- Ru_Si at the coincidence interface of tetragonal MoSi$_{2}$(110) with 3C-SiC(111) terminated by Si, areal solute density 1/0.71 nm⁻², commensurate 4:9 surface cells, θ = 0.1°, ε(SiC) = -2%, -2.3%: DFT-PBEsol (remark: the same calculation in r2SCAN missed its lab check; an idealized interface, with no sites tried inside the SiC; includes a transfer of charge that parted faces wouldn't have) Δ(2γ_int) per solute atom in the Rice-Wang model, solute on the SiC fracture surface (negative = embrittling) 1.04 eV